Computed values

Within HSE06, Mg2ScUN4 (space group P2/m) is found to have a theoretical direct band gap of 2.68 eV.
CaPb(BO3)2 (space group R-3) was studied in HSE06, where its theoretical direct band gap equals 4.18 eV, its theoretical E_gap with SO coupling equals 3.65 eV and its theoretical minimum direct band gap with spin-orbit coupling equals 4.20 eV.
Within HSE06, ordered Rb0.8Li0.2I (space group R-3m) is found to have a theoretical direct band gap of 4.74 eV, a theoretical E_gap with SO coupling of 4.42 eV and a theoretical minimum direct band gap with spin-orbit coupling of 4.42 eV.
Within GW (G0W0 from r²SCAN), Ruddlesden–Popper Ba3Sn2O7 is found to have a theoretical direct band gap of 4.30 eV, a Z_VBM of 0.76, a quasiparticle renormalization factor Z at the CBM of 0.83, a theoretical E_gap with SO coupling of 3.97 eV and a theoretical minimum direct band gap with spin-orbit coupling of 4.25 eV.
Within HSE06, CaMg5As4 (calcium magnesium arsenide) (space group P-3m1) is found to have a theoretical direct band gap of 1.99 eV and a theoretical E_gap with SO coupling of 1.63 eV.
Yb2CoIrO6 (ytterbium cobalt iridium oxide) (space group C2/m) was studied in HSE06, where its theoretical direct band gap equals 0.70 eV.
K2(O2)Cl2 (space group P-3m1) was studied in HSE06, where its theoretical direct band gap equals 3.74 eV.
Ni3Fe4(PO4)6 (space group P-1) was studied in HSE06, where its theoretical direct band gap equals 3.51 eV.
Ag2HgPdCl6 (silver mercury palladium chloride) (space group P-1) was studied in r²SCAN+rVV10, where its theoretical direct band gap equals 1.78 eV and its theoretical E_gap with SO coupling equals 1.67 eV.
KCaAsCl6 (space group P312) was studied in HSE06, where its theoretical direct band gap equals 4.50 eV, its theoretical E_gap with SO coupling equals 4.37 eV and its theoretical minimum direct band gap with spin-orbit coupling equals 4.39 eV.
CaAg2CuF6 (calcium silver copper fluoride) (space group P2_1/c) was studied in r²SCAN+U, where its theoretical direct band gap equals 2.30 eV.
Within HSE06, SrYF5 (space group P4/mmm) is found to have a theoretical direct band gap of 8.58 eV and a theoretical E_gap with SO coupling of 8.58 eV.
Within HSE06, potassium hexafluorotantalate(V) (KTaF6) (space group P4_2/mcm) is found to have a theoretical direct band gap of 8.65 eV, a theoretical E_gap with SO coupling of 8.51 eV and a theoretical minimum direct band gap with spin-orbit coupling of 8.53 eV.
RbKCaH4 (rubidium potassium calcium hydride) (space group I4mm) was studied in HSE06, where its theoretical direct band gap equals 4.52 eV and its theoretical E_gap with SO coupling equals 4.48 eV.
Tl3DyAs2O6 (space group P-3m1) was studied in HSE06 (remark: 4f levels left out), where its theoretical direct band gap equals 3.51 eV, its theoretical E_gap with SO coupling equals 3.22 eV and its theoretical minimum direct band gap with spin-orbit coupling equals 3.33 eV.
Within HSE06, MnSe3O9 (space group Cc) is found to have a theoretical direct band gap of 3.24 eV.
BaCdSbH (space group P4/nmm) was studied in HSE06, where its theoretical direct band gap equals 0.37 eV, its theoretical E_gap with SO coupling equals 0.23 eV and its theoretical minimum direct band gap with spin-orbit coupling equals 0.23 eV.
Sr3LaBi3 intermetallic (space group P2_13) was studied in HSE06, where its theoretical direct band gap equals 1.11 eV, its theoretical E_gap with SO coupling equals 0.53 eV and its theoretical minimum direct band gap with spin-orbit coupling equals 0.55 eV.
Within r²SCAN+rVV10, Rb2RuCl4F2 (space group C2/m) is found to have a theoretical direct band gap of 0.81 eV.
Within HSE06, In2GeF6 (space group Fm-3m) is found to have a theoretical direct band gap of 4.50 eV and a theoretical E_gap with SO coupling of 4.48 eV.
CsLiGeP2 (space group C2/m) was studied in r²SCAN+rVV10, where its theoretical direct band gap equals 0.47 eV.
Within HSE06, BaSr2(AsO4)2 (space group R-3m) is found to have a theoretical direct band gap of 6.15 eV and a theoretical E_gap with SO coupling of 6.09 eV.
GaCr2VO6 (space group R3) was studied in HSE06, where its theoretical direct band gap equals 3.11 eV.
Within HSE06, Cs3Ag3As2 (cesium silver arsenide) (space group R-3m) is found to have a theoretical direct band gap of 2.11 eV and a theoretical E_gap with SO coupling of 1.95 eV.